Formula; Space group; Method; Calculated Eg (direct) [eV]
trigonal GeSi2; No. 164; GFN1-xTB (tight binding); 0.615